Calculated properties

With optB88-vdW, we obtain for intermetallic WSn2 (Fddd, orthorhombic) (remark: doubtful: the average over energy may be far from the value at the Fermi level itself, and can even change the other way) an electronic density of states near the Fermi level (within about 0.4 eV) of 0.454 states/eV per atom.
Calculations on SbAs (C2/c, monoclinic) with rev-vdW-DF2 (remark: doubtful: the cells may differ in a second way, such as a distortion that only some of them made, so their differences needn't come from the stated change) yield an electronic density of states near the Fermi level (within about 0.4 eV) of 0.194 states/eV per atom and an energy relative to the Imm2 ordering of 28.43 meV per atom.
With PBEsol, we obtain for Ba3Ta2CrO9 (P-3m1) (+2% uniaxial strain along [0001]) an electronic density of states near the Fermi level (within about 0.4 eV) of 0.137 states/eV per atom, a spin polarization ratio near the Fermi energy of -75.91 %, a highest spin moment of any atom of 2.060 Bohr magnetons, a strain energy of 3.951 meV per atom and a tension-positive uniaxial stress of 4.856 GPa.
Calculations on Y4CoRh5Sn4 (Pm) with r2SCAN (remark: doubtful: the average over energy may be far from the value at the Fermi level itself, and can even change the other way) yield an electronic density of states near the Fermi level (within about 0.4 eV) of 0.534 states/eV per atom.
With r²SCAN+D3(BJ), we obtain for V5S4Se6 (P3m1) (on the lattice of Sn5S4Se6) an electronic density of states near the Fermi level (within about 0.4 eV) of 0.828 states/eV per atom, a spin polarization ratio near the Fermi energy of 78.65 % and a highest spin moment of any atom of 1.578 Bohr magnetons.
With HSE06, we obtain for FeSb2O6 (P-31m, trigonal) (P-31m chemical order, 33% hetero-pairs) an electronic density of states near the Fermi level (within about 0.4 eV) of 0.058 states/eV per atom, a spin polarization ratio near the Fermi energy of -69.51 % and a highest spin moment of any atom of 4.169 Bohr magnetons.
With HSEsol, we obtain for zirconium niobium carbide (Zr5NbC5) (C2/m, monoclinic) (under uniaxial strain of -0.75% in the [001] direction) an electronic density of states near the Fermi level (within about 0.4 eV) of 0.255 states/eV per atom, a strain energy of 0.955 meV per atom and a tension-positive uniaxial stress of -2.996 GPa.
Calculations on Ta3ReS6Se2 (Imm2) (-1.5% biaxial strain in the (010) plane) with optB88-vdW yield an electronic density of states near the Fermi level (within about 0.4 eV) of 0.357 states/eV per atom.
With HSEsol, we obtain for Al8PtAgGd2Ge4 (C2/m, monoclinic) an electronic density of states near the Fermi level (within about 0.4 eV) of 0.173 states/eV per atom, a spin polarization ratio near the Fermi energy of 8.29 % and a highest spin moment of any atom of 7.105 Bohr magnetons.
Calculations on MoWCoNi2Si4 (C2) (at 8 GPa) with r2SCAN yield an electronic density of states near the Fermi level (within about 0.4 eV) of 0.436 states/eV per atom.
With LDA, we obtain for intermetallic Pt3Ni2CuAl6 (Cmmm, orthorhombic) an electronic density of states near the Fermi level (within about 0.4 eV) of 0.348 states/eV per atom.
With LDA, we obtain for sodium thallium gallium nitride (Na3Tl3Ga2N6) (P-6, hexagonal) an electronic density of states near the Fermi level (within about 0.4 eV) of 0.567 states/eV per atom.
With rVV10, we obtain for C12H12Cl4AuN2 (P-1, triclinic) (1 GPa) an electronic density of states near the Fermi level (within about 0.4 eV) of 0.102 states/eV per atom.
Calculations on intermetallic CoNiAg14 (Cmmm, orthorhombic) with PBEsol yield an electronic density of states near the Fermi level (within about 0.4 eV) of 0.551 states/eV per atom, a spin polarization ratio near the Fermi energy of -27.33 % and a highest spin moment of any atom of 1.698 Bohr magnetons.
With LDA, we obtain for silver indium antimonide (Ag8In3Sb) (R3m, rhombohedral) (remark: doubtful: the k-mesh, or the interpolation on it, may be too coarse) an electronic density of states near the Fermi level (within about 0.4 eV) of 0.290 states/eV per atom.
Calculations on Ga2AlMn3Sc6C3 (C2/m, monoclinic) (under uniaxial strain of -0.8% in the [100] direction) with PBEsol yield an electronic density of states near the Fermi level (within about 0.4 eV) of 0.449 states/eV per atom, a strain energy of 0.610 meV per atom and a tension-positive uniaxial stress of -1.610 GPa.
With MGGAC, we obtain for intermetallic V2Au3Zn (P4/mmm, tetragonal) an electronic density of states near the Fermi level (within about 0.4 eV) of 0.581 states/eV per atom and a highest spin moment of any atom of 2.056 Bohr magnetons.
Calculations on intermetallic YRu3AlSn (P6_3/mmc, hexagonal) with optPBE-vdW yield an electronic density of states near the Fermi level (within about 0.4 eV) of 1.172 states/eV per atom and an energy relative to the P-6m2 ordering of 24.23 meV per atom.
Calculations on TiV2NbO8 (P2/m) (at 2.5 GPa) with r²SCAN+SOC yield an electronic density of states near the Fermi level (within about 0.4 eV) of 0.366 states/eV per atom, a highest spin moment of any atom of 1.435 Bohr magnetons and a largest single-atom μ_orb (magnitude) of 0.030 Bohr magnetons.
With r²SCAN+rVV10, we obtain for intermetallic Mg3HfTi2Pd6 (Cmmm, orthorhombic) an electronic density of states near the Fermi level (within about 0.4 eV) of 0.737 states/eV per atom.
With BEEF-vdW, we obtain for intermetallic NbMoCo10 (R-3, rhombohedral) an electronic density of states near the Fermi level (within about 0.4 eV) of 1.231 states/eV per atom, a spin polarization ratio near the Fermi energy of -44.25 % and a highest spin moment of any atom of 1.315 Bohr magnetons.
Calculations on Fe2Pd8Ga (C2/m) with PBEsol+SOC yield an electronic density of states near the Fermi level (within about 0.4 eV) of 0.758 states/eV per atom, a highest spin moment of any atom of 3.134 Bohr magnetons and a largest single-atom μ_orb (magnitude) of 0.057 Bohr magnetons.
Calculations on Ni2BC (Pm, monoclinic) with HSE06 yield an electronic density of states near the Fermi level (within about 0.4 eV) of 0.295 states/eV per atom.
With r²SCAN+SOC, we obtain for Pd9AuSn2 (P4/mmm) an electronic density of states near the Fermi level (within about 0.4 eV) of 0.704 states/eV per atom.